[DFT (PBE)] C₂CrNb (space group R-3m), neutral interstitial O (Oᵢ), 28-site supercell: largest shift of a host atom = 0.325 Å
[r2SCAN meta-GGA] HfTi2N3 (space group Immm) (remark: doubtful: it includes the strain energy of another functional's geometry): formation energy = -1.96 eV/atom